formula; space group; method; result
SrFe2F6; C2/m; r2SCAN+U; "V_zz(Sr) 6.70 ×10²¹ V/m²; EFG asymmetry parameter η at the Sr site 0.59; Sr quadrupolar coupling magnitude 49.4 MHz; Sr NQR frequency ν_NQR (highest line) 8.00 MHz; V_zz(Fe) 16.3 ×10²¹ V/m²; EFG asymmetry parameter η at the Fe site 0.01"
NaSr3Sb2H; Immm; HSE06; calculated band gap E_g 1.47 eV
K3NdDy2O6; C2/m; r2SCAN; energy offset between the first and second valence bands 0.00 eV
BaAc2BeS5; I4/mcm; r2SCAN; "electron DOS mass m_de 0.70 m_e; 300 K effective density of conduction-band states N_C 1.5e+19 cm⁻³; E_CB2 − E_CB1 0.27 eV; hole eff. mass 0.88 m_e; m*_DOS,h 1.6 m_e; N_V (300 K) 4.9e+19 cm⁻³"
C16H14BaO8; C2/c; r2SCAN+rVV10; "ratio of bulk modulus to shear modulus 2.10; v_l 3.47 km s⁻¹; transverse speed of sound 1.87 km s⁻¹; Debye-averaged speed of sound 2.09 km s⁻¹; Θ_D 285 K; glass limit of κ_lat 0.84 W/mK"
KCr(C2O4)2·2H2O; C2/m; r2SCAN+U shifted to the HSE06 gap; "zero-frequency electronic refractive index 1.59; ion-clamped dielectric constant 2.52; refractive index at 589 nm 1.61; long-wavelength Δn 0.317; birefringence at 589 nm 0.342; Abbe no. 42"
AgScTe2; P-3m1; r2SCAN+rVV10; "G 22.8 GPa; Young's modulus of elasticity 60.8 GPa; Poisson's ratio σ 0.33; volumetric mass density 6.51 g/cm³; incompressibility K 60.0 GPa; A^U 0.10"
RhRuS4; P2_1/c; r2SCAN; "logarithmic volume derivative of the magnetic moment 6.01; incompressibility K 153 GPa"